With scalar-relativistic MP2, we obtain for an isolated pair of neutral Al and Ag atoms (lowest electronic state found, relative to the separate atoms) (remark: not checked against measurements) an interaction energy (0.2 Å apart) of 10965.9 eV, an interaction energy (0.25 Å apart) of 6730.2 eV, an interaction energy (0.3 Å apart) of 4437.4 eV, an interaction energy (0.35 Å apart) of 3096.9 eV, an interaction energy (0.4 Å apart) of 2204.5 eV and an interaction energy (0.45 Å apart) of 1581.3 eV.

With rev-vdW-DF2//r²SCAN+rVV10, we obtain for SiMe4 adsorbed on fluorinated α-Al2O3(0001), with 15.3 bridging F per nm² (coverage 0.73 per nm², intact) (remark: not checked against measurements) an adsorption energy (negative if bound) of -0.25 eV.

With PBE0-D3(BJ)//ωB97X-D3(BJ), we obtain for the post-reaction complex of the abstraction WBr5 + CH3 → WBr4 + CH3Br in the gas phase (triplet) (remark: not checked against measurements; strong spin-orbit coupling is left out) an enthalpy at 298 K relative to the separated reactants of -147.6 kJ/mol.

With ωB97M-V/C-PCM//B3LYP-D4, we obtain for the aqueous cleavage of the In-P bond of In(OH)2(H2O)-PH2 (a cluster model of InP) by H2SO4 (3 further explicit waters, etchant at 1 mol/L, its parts already together, an alternative to the lowest path found, a path on which the metal first binds the new group) (remark: this method missed its lab check; the metal has fewer neighbors than in many solids, so may react far more easily than its film; the metal may hold too few waters; ωB97M-V's barriers on metals are below measured ones) a Gibbs energy barrier at 25 °C (largest rise from the reactants or any minimum reached first) of 103.4 kJ/mol.

Calculations on shear displacement of 1/2[1-11] across the (110) slip plane in tungsten (Im-3m) (under 3% compressive strain along the plane's normal, counting the work against that constant stress) with r2SCAN yield a slip vector length of 2.744 Å.

Calculations on a Zn atom (bonded to 4 O and 1 H; to 3 O without the defect; 1.76 Å from the defect) at an O vacancy holding one H (charge +1; as H on metal; the missing O was bonded to 1 Ga and 2 Zn; nearest metals Zn at 2.1 Å, Ga at 2.2 Å, Zn at 2.5 Å, Zn at 3.3 Å and Ga at 3.8 Å) in amorphous InGaZnO4 of low density (5.53 g/cm³) with LAK on r²SCAN geometries (remark: such values missed their lab check; a learned potential made the glass; includes a lasting rearrangement of the glass) yield a quadrupole coupling C_Q of ⁶⁷Zn of 29.1 MHz.

Calculations on Pt-substituted tetragonal WSi2(112) (Si-terminated, one Si → Pt, site depth 4.4 Å) with rev-vdW-DF2 yield a height of Pt above the clean surface's top atoms of -4.29 Å, a displacement of Pt from the lattice site of 0.16 Å, a distance from Pt to the nearest Si of 2.52 Å, a distance from Pt to the nearest W of 2.65 Å, a Bader charge of Pt of -1.12 e and a largest displacement of a host atom of 0.35 Å.

With r²SCAN+rVV10, we obtain for BH3 on unpassivated, bare Mo(110) (coverage 0.89 per nm², intact) a deformation energy of the surface of 0.12 eV, a deformation energy of the adsorbate of 1.03 eV, an interaction energy of the deformed adsorbate and surface of -4.33 eV, a nonlocal dispersion term of the adsorption energy of -0.19 eV, a zero-point energy change on adsorption of 0.06 eV and a highest harmonic wavenumber of the adsorbate of 2108 cm-1.

Calculations on the reaction O-H* + SnBr4 → O-SnBr3* + HBr (first ligand exchange) on hydroxylated wurtzite ZnO(0001), with 5.6 bridging OH per nm² (1.08 nm² cell) with HSE06-D3(BJ)//r²SCAN+rVV10 (remark: not checked against measurements; the polar slab has an unscreened field) yield an adsorption energy before reaction (negative if bound) of -3.18 eV, a reaction energy (from the separated reactants to the separated products) of -0.31 eV, a reaction energy (from the separated reactants to the separated products, at the best site found) of -1.51 eV, a reaction energy (from the separated reactants to the adsorbed products, before desorption) of -0.80 eV and a desorption energy of the gaseous product of 0.49 eV.

Calculations on an O atom (bonded to 1 In and 2 Zn at 1.92 to 2.05 Å) in amorphous InGaZnO_x (In/Ga/Zn molar ratio 1/3/2) (defect-free, quenched sample 7) with r2SCAN (remark: such values missed their lab check; a learned potential made the glass) yield a quadrupole coupling C_Q of ¹⁷O of -3.47 MHz and a field-gradient asymmetry η of 0.33.

With r²SCAN+rVV10, we obtain for Si-doped monoclinic ZrO2 (P21/c) with 6.25% of cation sites substituted (clamped to the polar phase's (001) plane at +1% biaxial strain, in its own lowest orientation, one quasi-random Zr30Si2O64 cell) a mean Bader charge of Si of 3.29 e, a mean Bader charge of Zr of 2.69 e and a mean Bader charge of O of -1.36 e.

With ωB97M-V/SMD//B3LYP-D4, we obtain for the second transition state in the aqueous cleavage of the B-N bond of B(NH2)(OH)-NHB(NH2)2 (a cluster model of boron nitride) by OH⁻ (3 further explicit waters, etchant at 1 mol/L, associative path; at this point: H transfer) a B-N Wiberg bond order (bond to the leaving group) of 0.66, an intrinsic atomic orbital charge on the central B of 0.81 e and an intrinsic atomic orbital charge on the leaving N of -0.80 e.

With r²SCAN with HSE06 band edges, we obtain for a substitutional Y impurity at the Si site in 3C-silicon carbide (remark: such peaks were too low in GaN; this method missed its lab check on levels) an emission peak if radiative (hole capture at charge -1) of 0.77 eV.

With ωB97M-V//ωB97X-D3(BJ), we obtain for gaseous Ag(N2) (name: (dinitrogen)silver) a Ag 5s share of the orbital emptied by vertical ionization of 93 %, a share of the orbital emptied by vertical ionization that lies outside the free atoms' occupied shells of 6 % and a root-mean-square radius of the orbital emptied by vertical ionization of 1.8 Å.

Calculations on the gas-phase reaction Hf(OMe)4 → HfH(OMe)3 + HCHO with CCSD(T)//PBE0-D3(BJ) (remark: not checked against measurements; the saddle lies below the separated products) yield an activation enthalpy at 298 K (one step) of 234.9 kJ/mol.

With B2GP-PLYP-D3(BJ)//ωB97X-D3(BJ), we obtain for gaseous MoS3 (name: molybdenum trisulfide) (remark: not checked against measurements) a vertical electron affinity of 2.81 eV.